Simulation summary

MgLaRhGe2 (I-4m2), substitutional strontium on the lanthanum site, 1 out of 5; optB88-vdW (remark: doubtful: it includes the strain energy of another functional's geometry); substitution energy: 0.67 eV
ReO2F3 (P21/c), substitutional molybdenum on the rhenium site, 1 out of 8; r²SCAN+rVV10 (remark: doubtful); substitution energy: 0.52 eV
SrAg2S2 (P-3m1), substitutional sodium on the strontium site, 1 out of 9; WC (remark: doubtful: it includes the strain energy of another functional's geometry); substitution energy: 2.87 eV
tialite (Al2TiO5), substitutional calcium on the titanium site, 1 out of 6; DFT-HSE06 (remark: doubtful: it includes the strain energy of another functional's geometry); substitution energy: 5.95 eV
TiIr2Ga (P4/mmm), substitutional aluminum on the gallium site, 1 out of 8; SevenNet-0 (machine-learned potential); substitution energy: -0.84 eV
CuCd2GaS4 (Cm), substitutional zinc on the gallium site, 1 out of 4; SevenNet-l3i5 (machine-learned potential); substitution energy: -0.01 eV
La3B2N4 (Immm), substitutional fluorine on the nitrogen site, 1 out of 16; DFT-r2SCAN; substitution energy: -2.03 eV
BiGaO3 (Pcca), substitutional hafnium on the bismuth site, 1 out of 8; DFT-PBEsol; substitution energy: -4.23 eV